Calculated properties

formula  symmetry  method  ε$_{1}$ at 633 nm  ε″(633 nm)
AgAu$_{4}$In  C2/m  r2SCAN meta-GGA  -15  8.4
Au$_{6}$GaSn  R$\bar{3}$  r2SCAN meta-GGA  -14  23
MgN$_{4}$ScZr$_{2}$  Imma  r2SCAN meta-GGA  1.7  0.62
Ca2Zn5Ga  Cmcm  r2SCAN meta-GGA  -12  14
IrRu$_{2}$V  P1  r2SCAN meta-GGA  6.0  49
rock-salt zinc selenide  -  r2SCAN meta-GGA  12  0.09
CGaMoV  P$\bar{6}$m2  r2SCAN meta-GGA  11  15
Ca5Au6Zn  Immm  r2SCAN meta-GGA  -7.4  11
AlPt$_{2}$Si  P2$_{1}$/m  r2SCAN meta-GGA  -6.4  10
C$_{5}$Ti$_{5}$V  C2/m  r2SCAN meta-GGA  2.6  19
Fe$_{2}$Si$_{2}$Tm  I4/mmm  r2SCAN meta-GGA  1.4  15
IrBiSb  P21/c  r2SCAN meta-GGA  13  21
CeNi$_{4}$Si  Cmmm  r2SCAN meta-GGA  -8.9  22
AlFe$_{2}$La$_{2}$  P4/mbm  r2SCAN meta-GGA  -5.4  22
neodymium phosphide  Fm$\bar{3}$m  r2SCAN meta-GGA  6.9  9.0
Zr3Cu4Ge2  P-62m  r2SCAN meta-GGA  7.4  23
Al$_{3}$Ni$_{4}$Zr$_{2}$  Cmce  r2SCAN meta-GGA  -3.3  21
lanthanum nickel borocarbide  I4/mmm  r2SCAN meta-GGA  7.0  23
Al$_{3}$Ca$_{2}$GaPd$_{4}$  P$\bar{4}$m2  r2SCAN meta-GGA  -12  9.8
AlGe  Cm  r2SCAN meta-GGA  2.9  21
Ga$_{2}$Pd$_{2}$ScZn  P$\bar{3}$m1  r2SCAN meta-GGA  -11  12
ThMgSn  I4/mmm  r2SCAN meta-GGA  5.8  22
P$_{2}$Pd$_{7}$Sc  I4/mmm  r2SCAN meta-GGA  3.1  28
Au$_{2}$HfPd$_{6}$  P4$_{2}$/mnm  r2SCAN meta-GGA  -2.5  22